Formula, Symmetry, Case, Functional, Remark, Result
pristine monoclinic HfO₂(1̄11), -, "Si atom (in Cl2Si; bonded to 2 Cl, and to 2 O of the surface) of the adsorbed product of the step SiCl3* → SiCl2* + Cl* (earlier: Si2Cl6 dissociates at its bond to SiCl3; SiCl3 = trichlorosilyl), coverage 0.76 per nm²", r2SCAN ΔSCF on r2SCAN+rVV10 geometries, "its lab check passed, but had no case like this; the product may have lower forms", BE(Si 2p3/2) relative to E_vac of the surface prior to adsorption (single-line experimental calibration) 108.30 eV
pristine (100) face of ZrN, -, "ordered monolayer of the carboxylic acid C13H26O2 (R-COOH → RCOO* + ½ H2, R = dodecyl), 4.77 molecules per nm², 1 per cell", r2SCAN+rVV10 on rev-vdW-DF2 geometries, this kind of calculation missed its lab check; such changes were mostly too negative, work function shift ΔΦ on coating 0.26 eV
gaseous Cu(OH)(dmap), -, name: (1-dimethylamino-2-propoxo)(hydroxo)copper, G0W0@ωB97X-D3(BJ)//ωB97X-D3(BJ), not checked against measurements, "negative of the energy of occupied level 31 relative to vacuum, counted from the highest, degenerate levels grouped 14.9 eV; negative of the energy of occupied level 32 relative to vacuum, counted from the highest, degenerate levels grouped 15.1 eV; negative of the energy of occupied level 33 relative to vacuum, counted from the highest, degenerate levels grouped 15.4 eV; negative of the energy of occupied level 34 relative to vacuum, counted from the highest, degenerate levels grouped 15.7 eV; negative of the energy of occupied level 35 relative to vacuum, counted from the highest, degenerate levels grouped 15.7 eV; negative of the energy of occupied level 36 relative to vacuum, counted from the highest, degenerate levels grouped 16.5 eV"
"Ta_Sn-doped Zn₂SnO₄ (P₄₁₂₂) at 25% site fraction, 3.1×10²¹ Ta/cm³", -, "periodic array of neutral dopants, at the undoped r2SCAN lattice, no spin-orbit coupling", LAK on r2SCAN geometries, not checked against measurements; the Fermi level is uncertain, Fermi level relative to the conduction band minimum 1.686 eV
lone P ad-atom on W(100), -, -, GGA-PBEsol, the same calculation in r2SCAN+rVV10 missed its lab check on barriers, "Ed (hopping, easiest direction) 1.922 eV; second-lowest directional hopping barrier for surface diffusion 1.955 eV"
the aqueous cleavage of the Si-Br bond of Si(SiH3)3-Br (a cluster model of silicon after a halogen's etch) by F⁻, -, "1 further explicit water, etchant at 1 mol/L, associative path", PBE0-D3(BJ)/SMD//B3LYP-D4, "this method missed its lab check; with so few waters the separated reactants lie too high, so the etchant seems too reactive", Gibbs energy change ΔG for forming the prereaction complex from the separated reactants at 25 °C 28.8 kJ mol⁻¹; Gibbs free energy of the intermediate (adduct) relative to the separated reactants at 25 °C -65.5 kJ mol⁻¹; Gibbs free energy of the product complex relative to the separated reactants at 25 °C -71.0 kJ mol⁻¹
amorphous In-Zn-O with In:Zn = 1:1, -, "O atom (bonded to 2 In and 1 Zn at 1.93 to 2.19 Å), defect-free, quenched sample 6", r²SCAN, such values missed their lab check; a learned potential made the glass, ¹⁷O quadrupole coupling constant (C_Q) 5.09 MHz; η (EFG) 0.23
the gas-phase dissociative ionization e⁻ + Co(CO)(NO)(CNMe) → Co(NO)(CNMe) + CO⁺ + 2 e⁻, -, CNMe: methyl isocyanide, CCSD(T)//ωB97X-D3(BJ), not checked against measurements; some of this molecule's thresholds have a large triples correction, thermodynamic threshold (T = 0 K) 15.69 eV
bare Co(0001) slab, -, "Cl atom (bonded to 3 Co of the surface) of the adsorbed product of the step WCl5 → WCl4* + Cl*, coverage 1.19 per nm²", r2SCAN on r2SCAN+rVV10 geometries, the program warned about the relaxation's electronic state; the product may have lower forms, "Cl Bader charge (ground state) -0.53 e; QTAIM charge of Cl in the presence of the core hole, including the hole's charge -0.03 e; number of electrons gained by the adsorbate on core-hole formation from Bader analysis, which overestimates the charge transfer 0.62"
indium phosphide, -, "Pt_In, charge +1, spin 1, about Cs symmetry, nucleus: In with 4 P at 2.55 to 2.59 Å, 4.18 Å from the atom with the most spin, mean of 2 alike", PBEsol on HSE06 geometries, the ground state is unsure; the isotropic part lacks core polarization, A_iso(¹¹⁵In) 32.2 MHz; axial hyperfine parameter b for indium-115 (with A∥ = a + 2b) 5.35 MHz
AlSc, Pm3̄m, "V_Al–S complex, S next to 1 Al and 4 Sc", r²SCAN, "rough, from a coarse k-mesh", Ω_rel 12.6 Å³
sublimation 1/2 Fe2(hmds)2(NHtBu)2(s) → FeC10H28N2Si2(g), -, "molecular crystal, space group P21/c, 2 formula units per primitive cell, an ordered model of a disordered crystal", r2SCAN-D4//rev-vdW-DF2, "the same calculation in rev-vdW-DF2 missed its lab check on differences between like compounds; the crystal's bond lengths may be wrong, to judge by measurements", electronic energy change on sublimation (no vibrational terms) 195.3 kJ mol⁻¹; approximate solid-to-gas enthalpy change at 298 K (static energy change − 2RT) 190.3 kJ mol⁻¹